Compound; Symmetry; Case; Method; Result
Sc6Ru3Ir2; Immm; -; DFT-r2SCAN; enthalpy of formation -0.73 eV/atom
Hg3S2Se; P3m1; (11-20) slab, 6.3 Å film; WC; computed electronic band gap 1.19 eV
Cd2K2STe2; C2/m; neutral interstitial O, 28-atom cell; DFT (LDA); "computed largest Eg near the Fermi energy 1.073 eV; computed HOMO-LUMO energy gap ΔEHL 1.073 eV"
La12PdAuIn4; P-62m; -; DFT-HSE06; computed electronic band gap 0.00 eV